{"formula": "the gas-phase reaction Ru(C2H5)Cp(CO) + Si(NH2)(OSiH3)3 → RuH(NHSi(OSiH3)3)(C2H5)Cp(CO)", "case": "second reactant: a molecular model of an amino group on oxide; surface modeled: silicon oxynitride", "xc": "ωB97X-D3(BJ)", "activation entropy at 298 K and 1 bar relative to the separated reactants on the singlet surface [J/(mol K)]": -223.7, "ΔZPE‡ (singlet, relative to separated reactants) [kJ mol⁻¹]": -0.5}
{"formula": "amorphous ZrO2 on an amorphous Al2O3 substrate", "case": "Al atom (bonded to 3 O at 1.86 to 1.90 Å and 1 Zr at 3.03 Å; 1.7 Å from the defect's centre; 1.7 Å into the amorphous Al2O3 from the interface) at an O vacancy (charge -1; spin moment 1 μB; 0.1 Å into the amorphous Al2O3 from the interface) in a stack", "xc": "PBEsol ΔSCF on HSE06 geometries", "remark": "atoms' shifts narrowly missed their lab check; one small model of the interface; the frozen core made Al's shifts 12% off in test molecules", "initial-state contribution to the Al 2p core-level shift relative to the same atom without the defect [eV]": -0.65, "final-state term of ΔEB(Al 2p) relative to the same atom in the defect-free model [eV]": -0.73}
{"formula": "m-ZrO2", "case": "Ta(Zr)-Sr(Zr), charge 0, spin 1/2, about C1 symmetry, nucleus: Zr with 7 O at 2.04 to 2.31 Å, 3.91 Å from the atom with the most spin", "xc": "PBEsol on HSE06 geometries", "remark": "this charge is never the stable one; the sign means little, as η is near 1", "⁹¹Zr quadrupole coupling constant CQ [MHz]": 22.9}
{"formula": "wurtzite-type AlN with yttrium substituted on 8.33% of the cation sites", "case": "(0001) film, in-plane biaxial strain -3%, a single quasi-random Al44Y4N48 configuration, best (lowest) unconstrained path found for reversing P in 48 f.u.", "xc": "r²SCAN", "remark": "not checked against measurements", "polarization reversal barrier [meV per formula unit]": 71.3}
{"formula": "gaseous ZnMe(SMe)", "case": "name: (methanethiolato)(methyl)zinc", "xc": "binary-encounter-Bethe (BEB) theory on G0W0 levels//ωB97X-D3(BJ)", "remark": "this method missed its lab check", "maximum total electron ionization cross section σ_max [Å²]": 13.6}
{"formula": "SiHI2 adsorbed on Ru/Si-terminated CsCl-type RuSi(110) precovered with 16.5 Ru per nm²", "case": "surface cell area 0.97 nm²", "xc": "rev-vdW-DF2", "remark": "this method missed its lab check on clean surfaces; the program warned about an electronic state; an adsorbed state may be short-lived", "formation energy referenced to gas-phase HI, SiH4 and H2 [eV]": -3.27, "change in E_ads with respect to the pristine surface (positive = less strongly bound) [eV]": 0.24}
{"formula": "reaction intermediate along the gas-phase insertion pathway from Ga(CH3)3 and SiHCl to Ga(SiHClCH3)(CH3)2", "case": "singlet, whose only reacting bonds are the old Ga-C and the new Si-C, off the path", "xc": "ωB97X-D3(BJ)", "ΔS(298 K, 1 bar) relative to separated reactants [J/(mol K)]": -171.7, "additional inter-reactant Ga–Cl bond distance [Å]": 2.29, "Ga-Cl MBO (additional reactant–reactant bond)": 0.61, "sum of Hirshfeld atomic charges Σq over the fragment from reactant 1 [e]": 0.16}
{"formula": "pristine (001) facet of monoclinic-phase WO3", "case": "ordered monolayer of the thiol C11H25NS (R-SH → RS* + H*, R = 11-aminoundecyl, H* on a surface anion), packing density 3.69 molecules/nm², 2 per supercell", "xc": "rev-vdW-DF2", "remark": "this kind of calculation missed its lab check; such changes were mostly too negative; protons moved, so the layer isn't quite the equation's product", "surface-dipole contribution to the work function change on coating (vacuum-level step, no band bending) [eV]": -2.44}
{"formula": "amorphous In-Ga-Zn oxide (In:Ga:Zn = 2:3:1)", "case": "Zn atom (bonded to 5 O; 2.60 Å from the defect) at an O vacancy holding two H (charge +2; as one H on metal and a hydroxyl; the missing O was bonded to 1 In and 2 Ga; nearest metals Ga at 1.9 Å, In at 2.1 Å, Ga at 2.5 Å, In at 3.1 Å and Ga at 3.5 Å)", "xc": "HSE06 on r2SCAN geometries", "remark": "such values missed their lab check; a learned potential made the glass", "⁶⁷Zn C_Q [MHz]": -14.6}
{"formula": "transition state of the gas-phase protolysis Ir(cod)Cp + N2H4 → Ir(NH2NH)(cod) + CpH", "case": "singlet path; cod: 1,5-cyclooctadiene", "xc": "ωB97X-D3(BJ)", "interatomic distance R(H-C) of the incipient bond [Å]": 1.21, "BO_Mayer(H–C) of the forming bond": 0.69}
{"formula": "4H-SiC", "case": "S(C)-As(Si), 4H phase, q = +1, Si and C lattice sites with 4 Si–C distances of 1.89–1.90 Å and 4 C–Si distances of 1.88–1.90 Å, respectively", "xc": "r²SCAN", "C Bader charge averaged over 3 atoms located 2.3 Å from the center of the defect [e]": -2.28, "Si Bader charge averaged over 3 atoms located 2.9 Å from the center of the defect [e]": 2.73, "C Bader charge averaged over 4 atoms located 3.4 Å from the center of the defect [e]": -2.73, "Si Bader charge averaged over 3 atoms located 3.6 Å from the center of the defect [e]": 2.73, "C Bader charge averaged over 3 atoms located 4.1 Å from the center of the defect [e]": -2.73}
{"formula": "dissociation step H2(a) → 2 H(a) on Rh(211) bearing an adlayer of 2.2 EtCp per square nanometre", "case": "surface cell area 1.78 nm²", "xc": "r2SCAN+rVV10//rev-vdW-DF2", "remark": "the same calculation in rev-vdW-DF2 missed its lab check on clean surfaces' barriers; the layer rearranges into a higher form than its reference, and a lower one may exist; the search may have missed a lower arrangement of the layer; the slab's lower magnetic state isn't used; it binds differently on the clean surface; the clean surface's cell may differ in width; the top lies below the separated reactants or products", "transition-state destabilisation relative to the clean surface, both energies referenced to the gas (positive = less stable) [eV]": 0.56}
{"formula": "crystalline Si3Ge (P-4m2) with 7.5×10²⁰ cm⁻³ of Be impurities at 2.08% Si-site occupancy", "case": "ordered-alloy crystal, periodically repeated neutral dopant, C2v site next to 2 Si and 2 Ge, fixed undoped r2SCAN cell, no spin–orbit coupling", "xc": "r²SCAN", "remark": "not checked against measurements; another form is close in energy, and other methods may prefer it", "depth of the Fermi level below the VBM [eV]": 0.395, "CBM position above EF [eV]": 0.865}
{"formula": "gaseous Ru(vtms)(CO)4", "case": "name: tetracarbonyl(vinyltrimethylsilane)ruthenium", "xc": "ωB97M-V//ωB97X-D3(BJ)", "C 2p character of the excess-electron orbital in the relaxed anion [%]": 45, "O 2p character of the excess-electron orbital in the relaxed anion [%]": 22, "Ru 4d character of the excess-electron orbital in the relaxed anion [%]": 17, "C 2s character of the excess-electron orbital in the relaxed anion [%]": 10, "fraction of the relaxed anion's excess-electron orbital outside the occupied free-atom shells [%]": 5, "r_rms (added-electron orbital, anion at its optimized geometry) [Å]": 2.0}
{"formula": "amorphous Ga-Zn-O with Ga:Zn = 1:2", "case": "Ga atom (with a share of the trapped electrons; neighbours O at 1.84, 1.88 and 1.92 Å; nearest metal Zn at 2.53 Å; 1.54 Å from the defect) at an O vacancy (charge 0; the missing O was bonded to 2 Ga and 2 Zn; nearest metals Ga at 1.5 Å, Zn at 1.5 Å, Ga at 1.9 Å, Zn at 2.9 Å and Ga at 3.5 Å)", "xc": "r²SCAN", "remark": "a learned potential made the glass", "Δns in the atomic sphere relative to the same atom without the defect": 0.07}
{"formula": "H2O2* dissociation to 2 OH* on the Mo(110) surface covered with 4.5 N(CH3)2 per nm²", "case": "surface cell area 1.12 nm²", "xc": "RPBE//rev-vdW-DF2", "remark": "the layer rearranges into a higher form than its reference, and a lower one may exist; only an estimate, as no saddle converged; the reactant is unbound in this method, so this means little", "barrier height from the adsorbed reactant to the transition state [eV]": 0.12}
{"formula": "wurtzite AlN", "sg": "P63mc", "case": "Ti on Al's site next to Zr on Al's site, charge -1, spin 1/2, about Cs symmetry, nucleus: Al with 4 N at 1.84 to 1.90 Å, 3.27 Å from the atom with the most spin, mean of 2 alike", "xc": "DD-PBE0 on HSE06 geometries", "remark": "the ground state is unsure", "²⁷Al nuclear quadrupole coupling constant (NQCC) [MHz]": -2.84, "Voronoi spin population of the atom [electrons]": 0.006}
{"formula": "NbSi2", "sg": "P6_222", "case": "C40 crystal, stretched in the [10-10] direction, cell otherwise free to relax", "xc": "r²SCAN", "ρv² of the slowest elastic wave at 15% elongation [GPa]": 8.6}
{"formula": "MgO", "sg": "Fm-3m", "case": "N(O)-Ga(Mg), charge +1, spin 1/2, about C2v symmetry, nucleus: Mg with 5 O at 2.08 to 2.11 Å and 1 N at 2.22 Å, 2.22 Å from the atom with the most spin", "xc": "HSE", "²⁵Mg quadrupolar coupling constant CQ [MHz]": 0.82, "Voronoi spin population of the atom [electrons]": -0.003, "spin-up minus spin-down s occupation in the atom's PAW sphere [electrons]": -0.001, "atomic p spin population ρp (PAW sphere) [electrons]": -0.001}
{"formula": "isolated Na adatom on the bare TaC(100) surface", "xc": "rev-vdW-DF2", "remark": "the same calculation in r2SCAN+rVV10 missed its lab check on barriers; the program warned about an electronic state", "lowest hopping diffusion barrier [eV]": 0.101}
{"formula": "Co located at the Σ5 (001) twist grain boundary of fcc Ir", "case": "ground-state solute position, one solute per 0.74 nm² of boundary", "xc": "r²SCAN", "minimum Co-Ir distance from the solute [Å]": 2.65, "net atomic charge of the Co solute (Bader) [e]": 0.57, "Hirshfeld-partitioned magnetic moment of solute Co [μ_B]": 1.89, "V_Voronoi of the Co solute [Å^3]": 13.5}
{"formula": "Pca2_1 Hf0.5Zr0.5O2(111) ferroelectric capacitor with Rh(111) electrodes under short-circuit boundary conditions", "case": "6 cation planes thick, ordered alloy, fcc Rh strained to fit the film, abrupt single-domain model, polarization counted from cubic fluorite, with 1 O added for each outermost cation at its top interface, polarized away from the top interface", "xc": "PBEsol on r2SCAN+rVV10 geometries", "remark": "not checked against measurements; includes any change in the interface's reconstruction", "energy of the oxidized interface relative to the stoichiometric one (uncorrected, referenced to O2 at 0 K) [eV per O added]": -1.44}
{"formula": "amorphous 2:1:2 indium-gallium-zinc oxide", "case": "In atom (neighbours O at 2.04, 2.06, 2.18, 2.19 and 2.22 Å; nearest metal Zn at 3.12 Å; 2.68 Å from the defect) at interstitial H (charge +1; as a hydroxyl; nearest metals Zn at 2.5 Å, In at 2.7 Å, Zn at 2.7 Å, In at 2.8 Å and In at 3.5 Å)", "xc": "LAK ΔSCF on r2SCAN geometries", "remark": "not checked against measurements; a learned potential made the glass; includes a lasting rearrangement of the glass; without the cell's charged background, about 0.2 eV higher per unit of positive charge", "EB(In 3d) − ⟨EB(In 3d, defect-free film)⟩ [eV]": 0.40}
{"formula": "aqueous cleavage of the Si-O bond of Si(OSiH3)2(O⁻)-OSiH3 (a cluster model of SiO2 in an alkali) by H3PO4", "case": "with 3 extra explicit water molecules and 1 M etchant, via an associative route", "xc": "ωB97M-V/C-PCM//B3LYP-D4", "remark": "this method missed its lab check", "ΔG(separated reactants → reactant complex) at 25 °C [kJ mol⁻¹]": -60.6, "Gibbs free energy of the first transition state (Si-O bond formation) relative to the separated reactants at 25 °C [kJ mol⁻¹]": -29.7, "ΔG of the adduct intermediate with respect to the separate reactants at 25 °C [kJ mol⁻¹]": -45.7, "ΔG_TS2 (Si-O breaking + H transfer, T = 25 °C, relative to the free reactants) [kJ mol⁻¹]": -10.6, "relative Gibbs energy of the post-reaction complex (25 °C, separated reactants as zero) [kJ mol⁻¹]": -54.6}
{"formula": "wurtzite GaN", "case": "H(i)-O(N), M_tot = 0 μ_B at q = +2, M_tot = 1 μ_B at q = +1, metastable state at q = +2", "xc": "DD-r2SCAN", "remark": "one charge is never the lowest (negative U); the pair isn't bound at some charges; from an extrapolated curve; such barriers missed their lab check, and real ones can be far lower", "classical electron-capture energy barrier from the crossing of the configuration-coordinate curves, initial charge +2 [eV]": 0.05, "Marcus barrier height for electron trapping at the defect with charge +2 [eV]": 0.06, "Eb (Marcus), hole capture, q = +1 [eV]": 0.88}
{"formula": "nitrogen substituting for oxygen in amorphous gallium zinc oxide with Ga:Zn = 1:1", "case": "at the oxygen site whose three bonds to gallium measured 1.85, 1.86 and 1.87 Å before defect formation", "xc": "HISS", "remark": "a learned potential made the glass; not checked against measurements, and a related check on crystals missed; one site in one model", "Ec − ε(+1/-1) [eV]": 1.82, "ε(+1/-1) − Ev [eV]": 2.25}
{"formula": "reaction SiF* → F* + Si* on Si-terminated tetragonal WSi2(112) precovered with 12.1 O per nm²", "case": "surface cell area 1.24 nm²", "xc": "r2SCAN+rVV10//rev-vdW-DF2", "remark": "not checked against measurements; the surface itself rearranges; the layer rearranges into a higher form than its reference, and a lower one may exist; an adsorbed state may be short-lived; may include a further rebuilding of the surface", "reaction energy with each species adsorbed separately [eV]": -0.77}
{"formula": "amorphous In-Ga-O with In:Ga = 2:1", "case": "O atom (bonded to 2 In and 2 Ga; 3.54 Å from the defect) at two interstitial H from a split H2 (charge 0; as one H on metal and a hydroxyl; the metals nearest to either H are In at 1.8 Å, Ga at 2.6 Å, In at 2.7 Å, In at 2.7 Å and In at 2.8 Å)", "xc": "LAK on r2SCAN geometries", "remark": "such values missed their lab check; a learned potential made the glass", "nuclear quadrupole coupling constant C_Q of ¹⁷O [MHz]": -3.16}
{"formula": "Si30B8O72 model of borosilicate glass with four B for every 15 Si", "case": "one N2 molecule, at one cell's bottleneck, in a ring of 7 Si, 3 B and 10 O atoms, centred 2.42 Å from the nearest atom of the undisturbed glass, closest contact N to B 2.66 Å", "xc": "transition-state theory on r2SCAN+rVV10", "remark": "not checked against measurements; the glass is a bond-switching model; uncertain by an order of magnitude or more; a real film may be far more permeable", "log₁₀ gas permeability in mol·m/(m²·s·Pa), that cell, dilute limit, 200 °C": -18.3, "log₁₀ gas permeability in mol·m/(m²·s·Pa), that cell, dilute limit, 400 °C": -17.0, "log₁₀ gas permeability in mol·m/(m²·s·Pa), that cell, dilute limit, 900 °C": -15.6}
{"formula": "second intermediate in the aqueous cleavage of the Si-O bond of Si(OH)3-OCH3 (a cluster model of deposited SiO2) by H3PO4", "case": "3 further explicit waters, etchant at 1 mol/L, associative path; at this point: adduct", "xc": "B3LYP-D4/C-PCM", "Si–O distance to the leaving group [Å]": 1.962}
{"formula": "the aqueous cleavage of the Si-N bond of Si(NHSiH3)F2-NHSiH3 (a cluster model of silicon nitride) by HF2⁻ with NH4⁺", "case": "3 further explicit waters, etchant at 1 mol/L, its parts already together, associative path", "xc": "ωB97M-V/SMD//B3LYP-D4", "remark": "this method missed its lab check", "reactant complex (RC) electronic energy relative to infinitely separated reactants [kJ mol⁻¹]": -27.1, "relative electronic energy of TS1 (Si–F bond forming, separated reactants = 0) [kJ mol⁻¹]": -18.8, "electronic energy of the first intermediate (adduct) relative to the separated reactants [kJ mol⁻¹]": -65.8, "electronic energy ΔE of the second TS (transfer of 2 H) measured from the separated reactants [kJ mol⁻¹]": -38.7, "relative electronic energy of the second intermediate (adduct, separated reactants set to zero) [kJ mol⁻¹]": -77.6, "E_elec of the Si–F bond-forming transition state TS3 relative to the sum of the isolated reactant energies [kJ mol⁻¹]": -58.3}
{"formula": "OH on S's site in free-standing monolayer MoSSe (Janus 2H)", "xc": "HSE", "remark": "the spin is unsure; such sites, shapes and spins missed their lab check", "net spin magnetic moment (q = -1) [μ_B]": 2}